When a surface Hf atom (bonded to 5 O, and to 2 F of the adsorbate; 0.8 Å below the adsorbate-free surface's top heavy atom) beside reacted WF6 (split into F5W (on Hf and O) and F (on Hf)) on bare monoclinic HfO2(-111) (coverage 0.76 per nm²) is calculated with r2SCAN ΔSCF on r2SCAN+rVV10 geometries (remark: its lab check passed, but had no case like this; its calibration, in a metal, may not carry over; other products may be lower; less sure for a transition metal in a compound), the BE(Hf 4f7/2) relative to E_vac of the surface prior to adsorption (single-line experimental calibration) is 22.16 eV. We ran HSE06 ΔSCF on r2SCAN+rVV10 geometries on a Hf atom (in Cl2H3HfN2; bonded to 2 N and 2 Cl, and to 2 O of the surface) of the adsorbed product of the step O-HfCl3* + N2H4 → O-HfCl2(NHNH2)* + HCl (earlier: HfCl4 binds at O-H and loses Cl as HCl) on α-cristobalite SiO2(101) with 4.9 Q³ silanols/nm² (adsorbed at a surface density of 0.61 × 10¹⁴ per cm²) (remark: its lab check passed, but had no case like this; its calibration, in a metal, may not carry over; the product may have lower forms; less sure for a transition metal in a compound) and found that its BE(Hf 4f7/2) relative to E_vac of the surface prior to adsorption (single-line experimental calibration) is 22.64 eV.